Computed values

With rVV10, we obtain for TaPt2SSe5 (P3m1) (at 2 GPa) a calculated VBM–CBM gap of 0.0 eV.
With HSE12s, we obtain for CGe2Sn3 (I-4m2) a calculated VBM–CBM gap of 0.0 eV.
With B1WC, we obtain for CuFr2I6Mo (Fm-3m) (remark: not the ground state) a calculated VBM–CBM gap of 1.3 eV.
With LDA+SOC, we obtain for NiPt (R-3m) (-1% (11-20) biaxial strain) a calculated VBM–CBM gap of 0.0 eV. Experimentally, unstrained Pt0.5Ni0.5 (alloy, disordered fcc, Fm-3m) has a band gap of 0 eV (a metal, no gap).